Simulation summary

Calculations on Y₂GaVO₆ (P2₁/c) with r2SCAN meta-GGA yield a calculated band gap of 0.78 eV.
With r2SCAN meta-GGA, we obtain for Ti7Ir6Pt3N3 (Pm-3m) a net magnetic moment of 0.00 μB/atom.
With HSE06+D3, we obtain for vacancy-ordered double perovskite cesium hafnium iodide a formation energy of -1.43 eV/atom.
With r2SCAN meta-GGA, we obtain for Y₅Pt₇Se₂ (I4/mmm) a net magnetic moment of 0.00 μB/atom.
Calculations on a (11-20)-oriented surface of RbGeBr₃ (rubidium germanium bromide) (R3c) (against: TiO2) with r2SCAN+rVV10 (remark: a learned potential puts a cut that couldn't be used 0.07 J/m² lower) yield a semilocal ionisation energy of 4.85 eV and a semilocal electron affinity of 3.65 eV.
Calculations on YV7O19 (P63mc) with r2SCAN meta-GGA yield a net magnetic moment of 0.00 μB/atom.
Calculations on RbCuBeTe₂ (Cmme) with r2SCAN+rVV10 yield a net magnetic moment of 0.00 μB/atom.
Calculations on Hf₂Nb₃AlGeSi₂ (Pnma) with r2SCAN meta-GGA yield a formation energy of -0.71 eV/atom.
With r2SCAN meta-GGA, we obtain for Ba5SrMg2Si4O16 (C2) a net magnetic moment of 0.00 μB/atom.
With r2SCAN+rVV10, we obtain for NaLiTlMgSbSe4 (P63mc) a bulk modulus of 39 GPa.
With r2SCAN meta-GGA, we obtain for Hf₂Zr₃Nb₃N₈ (Im-3m) a bulk modulus of 289 GPa.
With r2SCAN+rVV10, we obtain for VO₂Cl (vanadium dioxide chloride) (P4/n) a bulk modulus of 38 GPa.